- monoclinic zirconia in P21/c, No. 14, manganese substitutional on zirconium, total spin moment of 4 μB in the +1 charge state and 3 μB in the 0 charge state: HISS (remark: the spin is unsure; such values missed their lab check) Franck–Condon energy EFC in final charge state +1, from the ground-state geometry of initial charge state 0 1.32 eV, dimensionless Huang–Rhys coupling constant S for the defect relaxing in charge state +1 from its charge 0 geometry 35, accepting-mode phonon energy ħΩ for charge state +1, along the +1/0 configuration coordinate 33 meV, Franck–Condon energy EFC in final charge state 0, from the ground-state geometry of initial charge state +1 1.32 eV, dimensionless Huang–Rhys coupling constant S for the defect relaxing in charge state 0 from its charge +1 geometry 35, accepting-mode phonon energy ħΩ for charge state 0, along the +1/0 configuration coordinate 33 meV